Calculated properties

| compound | space group | expt. | method | bulk elastic modulus [GPa] |
|---|---|---|---|---|
| rutile MnF2 | P42/mnm | bulk modulus 88.3 GPa (ultrasonics) | r2SCAN+U | 94 |
| LiScF4 | I4_1/a, no. 88 | - | r2SCAN | 101 |
| Co2Ni2BeB4 | Immm, no. 71 | - | r2SCAN | 205 |
| BaPr2Zn4S8 | P2/m, no. 10 | - | r2SCAN | 52 |
| MgNiF6 | P312, no. 149 | - | r2SCAN+U | 76 |
| Fe4AlB4 | Immm, no. 71 | - | r2SCAN | 232 |
| SrMg4Se5 | Imm2, no. 44 | - | r2SCAN | 43 |
| YSF | Pnma, no. 62 | - | r2SCAN | 88 |